Crystal, Symmetry, System, Method, Remark, Surface energy per unit area [J m⁻²], experiment
orthorhombic PtNiGe₂(100) surface, "Pmn2₁, No. 31", 7.2 Å film, optB86b-vdW, doubtful: it includes the strain energy of another functional's geometry, 1.53, -
NiAs-type SnCu(10-10) surface, -, 3.5 Å film, LDA, -, 0.90, -
trigonal MgZnO₂(11-20) surface, "P3m1, No. 156", 8.2 Å film, BLYP, doubtful: it includes the strain energy of another functional's geometry, 1.05, -
rhombohedral WSiC₂(11-20) surface, "R3m, No. 160", 9.3 Å film, PBEsol, -, 2.19, -
hexagonal La2O3, P-3m1, "(0001) surface, 12.4 Å film", revPBE, doubtful: it includes the strain energy of another functional's geometry, 0.49, -
β-YPS(110) surface, -, 10.8 Å film, r²SCAN, -, 1.12, -
cubic copper(111) surface, "Fm-3m, No. 225", 8.4 Å film, r²SCAN, doubtful: it includes the strain energy of another functional's geometry, 1.53, "Cu (Fm-3m): mean surface energy 1.7 J/m² (approximate, solid-vapour)"
rocksalt sodium bromide(110) surface, "Fm-3m, No. 225", 10.6 Å film, PBEsol, doubtful: it includes the strain energy of another functional's geometry, 0.29, "NaBr (Fm-3m): surface energy 0.178 J/m² ((001) face, extrapolated to 0 K, cleavage or contact angle)"
fcc palladium(111) surface, -, 11.2 Å film, PBE, doubtful: it includes the strain energy of another functional's geometry, 1.31, "Pd (fcc, Fm-3m): mean surface energy 2.1 J/m²"
monoclinic Sc₃InAlN₅(010) surface, "Cm, No. 8", 6.7 Å film, PET-MAD-S 1.6+D3(BJ) (machine-learned potential), -, 1.55, -
hexagonal ZrNiAl(10-10) surface, "P-62m, No. 189", 17.7 Å film, PET-OMat-S (machine-learned potential), -, 1.96, -
CuPt-ordered InGaAs₂(11-20) surface, -, 4.2 Å film, PBEsol, -, 0.48, -
Fe2CoNi, Cmcm, "(001) surface, 6.2 Å film", PBE, -, 2.03, -
hexagonal trisodium bismuthide(10-10) surface, "P6₃/mmc, No. 194", 9.4 Å film, PBEsol, -, 0.59, -
ScAlN2, R-3m, "(10-10) surface, 3.5 Å film", PBEsol, -, 2.33, -
tetragonal Ir₂ZnB₂(101) surface, "I4/mmm, No. 139", 11.5 Å film, MACE-MPA-0 (machine-learned potential), -, 1.88, -
orthorhombic CoFe(010) surface, "Cmmm, No. 65", 15.9 Å film, PBEsol, -, 2.63, -
tetragonal ScInN₂(110) surface, "P4/mmm, No. 123", 4.6 Å film, PET-OMAD-S (machine-learned potential), -, 1.02, -
CdSnO3, C2/m, "(100) surface, 5.8 Å film", optB88-vdW, -, 0.81, -
orthorhombic NbTa(100) surface, "Cmmm, No. 65", 4.9 Å film, PET-OMAD-S (machine-learned potential), -, 2.50, -
orthorhombic VW₂(001) surface, "Fmmm, No. 69", 6.5 Å film, PET-OMAD-S (machine-learned potential), -, 3.33, -
trigonal cadmium germanium nitride(11-20) surface, "P3m1, No. 156", 9.8 Å film, WC, doubtful: it includes the strain energy of another functional's geometry, 0.70, -
tetragonal Lu₂Pd₂In(100) surface, "P4/mbm, No. 127", 3.8 Å film, optB86b-vdW, doubtful: it includes the strain energy of another functional's geometry, 1.50, -
LaIrSi3, I4mm, "(100) surface, 6.4 Å film", PBE, -, 1.22, -
wurtzite AlAs, P63mc, "(11-20) surface, 6.0 Å film", PET-OMat-S (machine-learned potential), -, 0.67, -
CuInTe2, I-42d, "(110) surface, 6.5 Å film", MACE-MPA-0 (machine-learned potential), -, 0.27, -
rock-salt VC, Fm-3m, "(001) surface, 18.5 Å film", PBE, doubtful: it includes the strain energy of another functional's geometry, 1.13, VC (Fm-3m): mean surface energy 1.35 J/m²
CuPt-ordered GaAlAs₂(11-20) surface, "R3m, No. 160", 8.1 Å film, PET-OMat-S (machine-learned potential), -, 0.63, -
orthorhombic Ni₄GeSi(010) surface, "Pmn2₁, No. 31", 15.0 Å film, BLYP, doubtful: it includes the strain energy of another functional's geometry, 1.11, -
monoclinic PdNiGe₂(010) surface, "P2₁/m, No. 11", 7.0 Å film, vdW-DF, doubtful: it includes the strain energy of another functional's geometry, 1.15, -
tetragonal PdCu₃As₂(001) surface, "P-4m2, No. 115", 11.8 Å film, MACE-MPA-0 (machine-learned potential), -, 0.47, -
trigonal GaAlP₂(11-20) surface, "P3m1, No. 156", 7.8 Å film, revPBE+D3, doubtful: it includes the strain energy of another functional's geometry, 0.95, -